First-principles data

the oxidation of the Si-Si linkage in SiH2(OH)-SiH2OH (a molecular model of silicon) in aqueous media with H2O2 as the oxidant (3 further explicit waters, etchant at 1 mol/L, multistep oxidation) was studied in ωB97M-V/SMD//B3LYP-D4 (remark: this method missed its lab check; the change with temperature is unreliable), where its largest free energy barrier at 80 °C measured from the reactants or any preceding minimum equals 97.8 kJ mol⁻¹ and its log10 of the pseudo-first-order Eyring rate constant per bond in s⁻¹ at 80 °C and 1 mol/L etchant equals -1.6. Within ωB97M-V/SMD//B3LYP-D4, neutral Ge–S bond hydrolysis in GeH2(OH)–SGeH3 (GeS2 cluster model) in water (3 further explicit waters, in pure water, associative path) (remark: this method missed its lab check; the change with temperature is unreliable; rough, as its top isn't a saddle) is found to have a largest free energy barrier at 80 °C measured from the reactants or any preceding minimum of 104.9 kJ mol⁻¹, a log10 of the reaction rate per bond in 1/s from the Eyring equation for pure water at 80 °C of -2.6, a largest free energy barrier at 160 °C measured from the reactants or any preceding minimum of 119.2 kJ mol⁻¹ and a log10 of the reaction rate per bond in 1/s from the Eyring equation for pure water at 160 °C of -1.4. Si–N bond scission by aqueous HF/H3PO4 in the SiN_x model cluster Si(NHSiH3)2(OH)-NHSiH3 (3 further explicit waters, etchant at 1 mol/L, its parts already together, associative path) was studied in ωB97M-V/SMD//B3LYP-D4 (remark: this method missed its lab check; the change with temperature is unreliable; another path, with a much lower barrier, may be taken instead; ωB97M-V's Si-N barriers are far below those from measured etch rates), where its free energy of activation ΔG_act (80 °C, max. rise from reactants or any prior minimum, even off-path) equals 79.9 kJ mol⁻¹, its lg(k/s⁻¹) per bond from Eyring theory at 80 °C and c(preassociated etchant) = 1 mol/L equals 1.0, its free energy of activation ΔG_act (160 °C, max. rise from reactants or any prior minimum, even off-path) equals 78.7 kJ mol⁻¹ and its lg(k/s⁻¹) per bond from Eyring theory at 160 °C and c(preassociated etchant) = 1 mol/L equals 3.5. Within ωB97M-V/SMD//B3LYP-D4, the aqueous cleavage of the Ge-Si bond of GeH3-SiH3 (a cluster model of SiGe) by HF2⁻ (3 further explicit waters, etchant at 1 mol/L, direct path with no adduct) (remark: this method missed its lab check; the change with temperature is unreliable; ωB97M-V's barriers for Ge and SiGe are far above those from measured etch rates) is found to have a largest free energy barrier at 80 °C measured from the reactants or any preceding minimum of 169.9 kJ mol⁻¹ and a log10 of the pseudo-first-order Eyring rate constant per bond in s⁻¹ at 80 °C and 1 mol/L etchant of -12.3. Within ωB97M-V/SMD//B3LYP-D4, aqueous-phase silicon–nitrogen bond hydrolysis assisted by H3PO4 in silicon nitride modeled as the Si(NH2)(OH)2-NHSiH3 cluster (3 further explicit waters, etchant at 1 mol/L, associative path) (remark: this method missed its lab check; the change with temperature is unreliable; probably overstates the barrier, as another protonated group would leave first; ωB97M-V's Si-N barriers are far below those from measured etch rates) is found to have a free energy of activation ΔG_act (80 °C, max. rise from reactants or any prior minimum, even off-path) of 44.8 kJ mol⁻¹, a log10 of the pseudo-first-order Eyring rate constant per bond in s⁻¹ at 80 °C and 1 mol/L etchant of 6.2, a free energy of activation ΔG_act (160 °C, max. rise from reactants or any prior minimum, even off-path) of 44.5 kJ mol⁻¹ and a log10 of the pseudo-first-order Eyring rate constant per bond in s⁻¹ at 160 °C and 1 mol/L etchant of 7.6. the aqueous cleavage of the Ga-As bond of Ga(OH)2(H2O)-AsH2 (a cluster model of GaAs) by H3PO4 (2 further explicit waters, etchant at 1 mol/L, a path on which the metal first binds the new group) was studied in ωB97M-V/SMD//B3LYP-D4 (remark: this method missed its lab check; the change with temperature is unreliable; the metal has fewer neighbors than in many solids, so may react far more easily than its film; the metal may hold too few waters; ωB97M-V's barriers on metals are below measured ones), where its largest free energy barrier at 80 °C measured from the reactants or any preceding minimum equals 70.0 kJ mol⁻¹, its log10 of the pseudo-first-order Eyring rate constant per bond in s⁻¹ at 80 °C and 1 mol/L etchant equals 2.5, its largest free energy barrier at 160 °C measured from the reactants or any preceding minimum equals 70.2 kJ mol⁻¹ and its log10 of the pseudo-first-order Eyring rate constant per bond in s⁻¹ at 160 °C and 1 mol/L etchant equals 4.5. Within ωB97M-V/SMD//B3LYP-D4, Ga–O scission by HCl(aq) in a cluster model of In, Ga, Zn or Sn oxide such as IGZO or ITO (Ga(OH)2(H2O)–OSn(OH)3) (3 further explicit waters, etchant at 1 mol/L, its parts already together, a path on which the metal first binds the new group) (remark: this method missed its lab check; the change with temperature is unreliable; the vibrations don't confirm a saddle; the metal has fewer neighbors than in many solids, so may react far more easily than its film; the metal may hold too few waters; ωB97M-V's barriers on metals are below measured ones; forms with a further bridge, which can be much lower, were left out) is found to have a largest free energy barrier at 80 °C measured from the reactants or any preceding minimum of 22.7 kJ mol⁻¹ and a lg(k/s⁻¹) per bond from Eyring theory at 80 °C and c(preassociated etchant) = 1 mol/L of 9.5. Within ωB97M-V/SMD//B3LYP-D4, the aqueous oxidation of the Ge-Si bond of GeH2(OH)-SiH3 (a cluster model of SiGe) by HO2⁻ (3 further explicit waters, etchant at 1 mol/L, multistep oxidation) (remark: this method missed its lab check; the change with temperature is unreliable; ωB97M-V's barriers for Ge and SiGe are far above those from measured etch rates) is found to have a largest free energy barrier at 80 °C measured from the reactants or any preceding minimum of 43.8 kJ mol⁻¹ and a log10 of the pseudo-first-order Eyring rate constant per bond in s⁻¹ at 80 °C and 1 mol/L etchant of 6.4. the aqueous cleavage of the B-N bond of B(OH)2-NHB(NH2)2 (a cluster model of boron nitride) by water (3 further explicit waters, in pure water, associative path) was studied in ωB97M-V/SMD//B3LYP-D4 (remark: this method missed its lab check; the change with temperature is unreliable), where its largest free energy barrier at 80 °C measured from the reactants or any preceding minimum equals 101.5 kJ mol⁻¹, its log10 of the reaction rate per bond in 1/s from the Eyring equation for pure water at 80 °C equals -2.1, its largest free energy barrier at 160 °C measured from the reactants or any preceding minimum equals 117.1 kJ mol⁻¹ and its log10 of the reaction rate per bond in 1/s from the Eyring equation for pure water at 160 °C equals -1.2. the aqueous cleavage of the Ga-N bond of [Ga(OH)3-NH2]⁻ (a cluster model of GaN in an alkali) by OH⁻ (3 further explicit waters, etchant at 1 mol/L, hydrolysis) was studied in ωB97M-V/SMD//B3LYP-D4 (remark: this method missed its lab check; the change with temperature is unreliable; continuum solvation is poor at so high a charge; the metal has fewer neighbors than in many solids, so may react far more easily than its film; the metal may hold too few waters; ωB97M-V's barriers on metals are below measured ones), where its largest free energy barrier at 80 °C measured from the reactants or any preceding minimum equals 25.2 kJ mol⁻¹ and its log10 of the pseudo-first-order Eyring rate constant per bond in s⁻¹ at 80 °C and 1 mol/L etchant equals 9.1. Within ωB97M-V/SMD//B3LYP-D4, the acidic hydrolysis of SiH3-F with H3O⁺ in aqueous solution (Si–F bond scission) (3 further explicit waters, etchant at 1 mol/L, associative path) (remark: this method missed its lab check; the change with temperature is unreliable; probably too high, as the hydronium must stay beside the bond) is found to have a largest free energy barrier at 80 °C measured from the reactants or any preceding minimum of 80.5 kJ mol⁻¹, a log10 of the pseudo-first-order Eyring rate constant per bond in s⁻¹ at 80 °C and 1 mol/L etchant of 1.0, a largest free energy barrier at 160 °C measured from the reactants or any preceding minimum of 92.7 kJ mol⁻¹ and a log10 of the pseudo-first-order Eyring rate constant per bond in s⁻¹ at 160 °C and 1 mol/L etchant of 1.8. Within ωB97M-V/SMD//B3LYP-D4, the aqueous cleavage of the Si-Cl bond of Si(SiH3)3-Cl (a cluster model of silicon after a halogen's etch) by water (helped by F⁻) (3 further explicit waters, etchant at 1 mol/L, direct path with no adduct) (remark: this method missed its lab check; the change with temperature is unreliable; rough, as its top isn't a saddle) is found to have a free energy of activation ΔG_act (80 °C, max. rise from reactants or any prior minimum, even off-path) of 63.3 kJ mol⁻¹ and a log10 of the pseudo-first-order Eyring rate constant per bond in s⁻¹ at 80 °C and 1 mol/L etchant of 3.5. Within ωB97M-V/SMD//B3LYP-D4, the aqueous cleavage of the Si-Si bond of Si(SiH3)(CH3)(OH)-SiH3 (a cluster model of silicon with carbon) by F⁻ (3 further explicit waters, etchant at 1 mol/L, associative path) (remark: this method missed its lab check; the change with temperature is unreliable) is found to have a largest free energy barrier at 80 °C measured from the reactants or any preceding minimum of 68.4 kJ mol⁻¹ and a log10 of the pseudo-first-order Eyring rate constant per bond in s⁻¹ at 80 °C and 1 mol/L etchant of 2.8. Within ωB97M-V/SMD//B3LYP-D4, the Si–N bond-breaking reaction between H2SO4 and Si(OH)3-N(SiH3)2 (silicon nitride in the cluster approximation) under aqueous conditions (3 further explicit waters, etchant at 1 mol/L, its parts already together, associative path) (remark: this method missed its lab check; the change with temperature is unreliable; ωB97M-V's Si-N barriers are far below those from measured etch rates) is found to have a largest free energy barrier at 80 °C measured from the reactants or any preceding minimum of 53.1 kJ mol⁻¹, a lg(k/s⁻¹) per bond from Eyring theory at 80 °C and c(preassociated etchant) = 1 mol/L of 5.0, a largest free energy barrier at 160 °C measured from the reactants or any preceding minimum of 69.4 kJ mol⁻¹ and a lg(k/s⁻¹) per bond from Eyring theory at 160 °C and c(preassociated etchant) = 1 mol/L of 4.6. the aqueous cleavage of the B-N bond of B(NH2)(OH)-NHB(NH2)2 (a cluster model of boron nitride) by acid hydrolysis with H3O⁺ (3 further explicit waters, etchant at 1 mol/L, associative path) was studied in ωB97M-V/SMD//B3LYP-D4 (remark: this method missed its lab check; the change with temperature is unreliable; probably overstates the barrier, as another protonated group would leave first), where its largest free energy barrier at 80 °C measured from the reactants or any preceding minimum equals 47.3 kJ mol⁻¹, its log10 of the pseudo-first-order Eyring rate constant per bond in s⁻¹ at 80 °C and 1 mol/L etchant equals 5.9, its largest free energy barrier at 160 °C measured from the reactants or any preceding minimum equals 49.7 kJ mol⁻¹ and its log10 of the pseudo-first-order Eyring rate constant per bond in s⁻¹ at 160 °C and 1 mol/L etchant equals 7.0. Within ωB97M-V/SMD//B3LYP-D4, the oxidation of the Ge–H bond in the germanium cluster model Ge(GeH3)2(OH)-H by HO2⁻ in water (3 further explicit waters, etchant at 1 mol/L, one-step oxidation) (remark: this method missed its lab check; the change with temperature is unreliable; B3LYP-D4 and ωB97M-V disagree, so the saddle may be misplaced; probably too high, as this functional overestimates saddles with a long O-O bond; ωB97M-V's barriers for Ge and SiGe are far above those from measured etch rates) is found to have a largest free energy barrier at 80 °C measured from the reactants or any preceding minimum of 138.6 kJ mol⁻¹ and a log10 of the pseudo-first-order Eyring rate constant per bond in s⁻¹ at 80 °C and 1 mol/L etchant of -7.6. Within ωB97M-V/SMD//B3LYP-D4, neutral Si–N hydrolysis of Si(NHSiH3)(OH)2-NHSiH3 (Si3N4 cluster model) in water (3 further explicit waters, in pure water, associative path) (remark: this method missed its lab check; the change with temperature is unreliable; ωB97M-V's Si-N barriers are far below those from measured etch rates) is found to have a largest free energy barrier at 80 °C measured from the reactants or any preceding minimum of 105.7 kJ mol⁻¹, a log10 of the reaction rate per bond in 1/s from the Eyring equation for pure water at 80 °C of -2.8, a largest free energy barrier at 160 °C measured from the reactants or any preceding minimum of 123.3 kJ mol⁻¹ and a log10 of the reaction rate per bond in 1/s from the Eyring equation for pure water at 160 °C of -1.9. Within ωB97M-V/SMD//B3LYP-D4, the cleavage of the In–P bond by HF in water for the In(OH)2(H2O)-PH2 cluster model of InP (no further explicit waters, etchant at 1 mol/L, a path on which the metal first binds the new group) (remark: this method missed its lab check; the change with temperature is unreliable; the metal has fewer neighbors than in many solids, so may react far more easily than its film; the metal may hold too few waters; ωB97M-V's barriers on metals are below measured ones) is found to have a free energy of activation ΔG_act (80 °C, max. rise from reactants or any prior minimum, even off-path) of 105.4 kJ mol⁻¹ and a log10 of the pseudo-first-order Eyring rate constant per bond in s⁻¹ at 80 °C and 1 mol/L etchant of -2.7. Within ωB97M-V/SMD//B3LYP-D4, the aqueous cleavage of the Si-H bond of Si(OH)3-H by HF2⁻ (3 further explicit waters, etchant at 1 mol/L, associative path) (remark: this method missed its lab check; the change with temperature is unreliable) is found to have a largest free energy barrier at 80 °C measured from the reactants or any preceding minimum of 66.6 kJ mol⁻¹ and a log10 of the pseudo-first-order Eyring rate constant per bond in s⁻¹ at 80 °C and 1 mol/L etchant of 3.0. the aqueous cleavage of the Si-H bond of SiF3-H by HF (3 further explicit waters, etchant at 1 mol/L, associative path) was studied in ωB97M-V/SMD//B3LYP-D4 (remark: this method missed its lab check; the change with temperature is unreliable), where its largest free energy barrier at 80 °C measured from the reactants or any preceding minimum equals 57.7 kJ mol⁻¹ and its log10 of the pseudo-first-order Eyring rate constant per bond in s⁻¹ at 80 °C and 1 mol/L etchant equals 4.3. the aqueous cleavage of the Si-N bond of Si(OSiH3)2(OH)-NHSiH3 (a cluster model of silicon oxynitride) by water (3 further explicit waters, in pure water, associative path) was studied in ωB97M-V/SMD//B3LYP-D4 (remark: this method missed its lab check; the change with temperature is unreliable; ωB97M-V's Si-N barriers are far below those from measured etch rates), where its largest free energy barrier at 80 °C measured from the reactants or any preceding minimum equals 94.5 kJ mol⁻¹, its log10 of the reaction rate per bond in 1/s from the Eyring equation for pure water at 80 °C equals -1.1, its largest free energy barrier at 160 °C measured from the reactants or any preceding minimum equals 111.2 kJ mol⁻¹ and its log10 of the reaction rate per bond in 1/s from the Eyring equation for pure water at 160 °C equals -0.5. Within ωB97M-V/SMD//B3LYP-D4, HF2⁻-mediated Si–N bond breaking in the Si(NH2)3-NH2 cluster model of silicon nitride in water (3 further explicit waters, etchant at 1 mol/L, associative path) (remark: this method missed its lab check; the change with temperature is unreliable; ωB97M-V's Si-N barriers are far below those from measured etch rates) is found to have a largest free energy barrier at 80 °C measured from the reactants or any preceding minimum of 42.3 kJ mol⁻¹ and a log10 of the pseudo-first-order Eyring rate constant per bond in s⁻¹ at 80 °C and 1 mol/L etchant of 6.6. Within ωB97M-V/SMD//B3LYP-D4, the removal of residual Cl from SiO2 via Si–Cl cleavage by OH⁻(aq) in the cluster model Si(OSiH3)(OH)2-Cl (3 further explicit waters, etchant at 1 mol/L, direct path with no adduct) (remark: this method missed its lab check; the change with temperature is unreliable) is found to have a largest free energy barrier at 80 °C measured from the reactants or any preceding minimum of 46.3 kJ mol⁻¹ and a log10 of the pseudo-first-order Eyring rate constant per bond in s⁻¹ at 80 °C and 1 mol/L etchant of 6.0. Within ωB97M-V/SMD//B3LYP-D4, the aqueous-phase reaction of OH⁻ with Si(SiH3)(OH)2-SiH3 (Si cluster model) that breaks the Si-Si bond (3 further explicit waters, etchant at 1 mol/L, associative path) (remark: this method missed its lab check; the change with temperature is unreliable) is found to have a largest free energy barrier at 80 °C measured from the reactants or any preceding minimum of 45.4 kJ mol⁻¹ and a log10 of the pseudo-first-order Eyring rate constant per bond in s⁻¹ at 80 °C and 1 mol/L etchant of 6.2. the aqueous cleavage of the Si-N bond of Si(NH2)2F-NHSiH3 (a cluster model of silicon nitride) by H2SO4 (3 further explicit waters, etchant at 1 mol/L, its parts already together, associative path) was studied in ωB97M-V/SMD//B3LYP-D4 (remark: this method missed its lab check; the change with temperature is unreliable; probably overstates the barrier, as another protonated group would leave first; ωB97M-V's Si-N barriers are far below those from measured etch rates), where its largest free energy barrier at 80 °C measured from the reactants or any preceding minimum equals 35.7 kJ mol⁻¹, its lg(k/s⁻¹) per bond from Eyring theory at 80 °C and c(preassociated etchant) = 1 mol/L equals 7.6, its largest free energy barrier at 160 °C measured from the reactants or any preceding minimum equals 34.6 kJ mol⁻¹ and its lg(k/s⁻¹) per bond from Eyring theory at 160 °C and c(preassociated etchant) = 1 mol/L equals 8.8. the oxidative attack of peracetic acid on the Ge–Si bond of GeH2(SiH3)–SiH3 (a cluster mimicking SiGe) in aqueous medium (3 further explicit waters, etchant at 1 mol/L, one-step oxidation) was studied in ωB97M-V/SMD//B3LYP-D4 (remark: this method missed its lab check; the change with temperature is unreliable; ωB97M-V's barriers for Ge and SiGe are far above those from measured etch rates), where its largest free energy barrier at 80 °C measured from the reactants or any preceding minimum equals 123.3 kJ mol⁻¹ and its log10 of the pseudo-first-order Eyring rate constant per bond in s⁻¹ at 80 °C and 1 mol/L etchant equals -5.4. the aqueous cleavage of the Ge-O bond of GeF3-OSiH3 (a cluster model of SiGe's oxide) by F⁻ (3 further explicit waters, etchant at 1 mol/L, associative path) was studied in ωB97M-V/SMD//B3LYP-D4 (remark: this method missed its lab check; the change with temperature is unreliable), where its largest free energy barrier at 80 °C measured from the reactants or any preceding minimum equals 50.3 kJ mol⁻¹ and its log10 of the pseudo-first-order Eyring rate constant per bond in s⁻¹ at 80 °C and 1 mol/L etchant equals 5.4. Si–O scission by OH⁻(aq) at the Si(OH)2-O linkage of the ring cluster Si(OH)2O(SiH2O)2 representing strained SiO2 (3 further explicit waters, etchant at 1 mol/L, associative path) was studied in ωB97M-V/SMD//B3LYP-D4 (remark: this method missed its lab check; the change with temperature is unreliable), where its largest free energy barrier at 80 °C measured from the reactants or any preceding minimum equals 58.6 kJ mol⁻¹ and its log10 of the pseudo-first-order Eyring rate constant per bond in s⁻¹ at 80 °C and 1 mol/L etchant equals 4.2. Within ωB97M-V/SMD//B3LYP-D4, the breaking of the silicon-silicon bond in Si(OH)F2-SiH3 (a molecular model of silicon) by liquid water (3 further explicit waters, in pure water, associative path) (remark: this method missed its lab check; the change with temperature is unreliable) is found to have a largest free energy barrier at 80 °C measured from the reactants or any preceding minimum of 102.5 kJ mol⁻¹, a log10 of the reaction rate per bond in 1/s from the Eyring equation for pure water at 80 °C of -2.3, a largest free energy barrier at 160 °C measured from the reactants or any preceding minimum of 116.2 kJ mol⁻¹ and a log10 of the reaction rate per bond in 1/s from the Eyring equation for pure water at 160 °C of -1.1. the oxidative reaction of CH3C(O)OOH with the Si–Si linkage of the silicon model cluster SiH(SiH3)F–SiH3 in aqueous medium (3 further explicit waters, etchant at 1 mol/L, multistep oxidation) was studied in ωB97M-V/SMD//B3LYP-D4 (remark: this method missed its lab check; the change with temperature is unreliable), where its largest free energy barrier at 80 °C measured from the reactants or any preceding minimum equals 87.0 kJ mol⁻¹ and its log10 of the pseudo-first-order Eyring rate constant per bond in s⁻¹ at 80 °C and 1 mol/L etchant equals 0.0. the aqueous cleavage of the Si-O bond of Si(CH3)3-OSiH3 (a cluster model of a low-k organosilicate) by two HF (3 further explicit waters, etchant at 1 mol/L, its parts already together, direct path with no adduct) was studied in ωB97M-V/SMD//B3LYP-D4 (remark: this method missed its lab check; the change with temperature is unreliable), where its largest free energy barrier at 80 °C measured from the reactants or any preceding minimum equals 99.1 kJ mol⁻¹ and its lg(k/s⁻¹) per bond from Eyring theory at 80 °C and c(preassociated etchant) = 1 mol/L equals -1.8. Within ωB97M-V/SMD//B3LYP-D4, cleavage of the Si–C bond in Si(CH3)2(OH)-CH3, a molecular model of low-k organosilicate glass, by the HF2⁻ ion in water (3 further explicit waters, etchant at 1 mol/L, direct path with no adduct) (remark: this method missed its lab check; the change with temperature is unreliable; B3LYP-D4 and ωB97M-V disagree, so the saddle may be misplaced) is found to have a largest free energy barrier at 80 °C measured from the reactants or any preceding minimum of 169.0 kJ mol⁻¹ and a log10 of the pseudo-first-order Eyring rate constant per bond in s⁻¹ at 80 °C and 1 mol/L etchant of -12.1.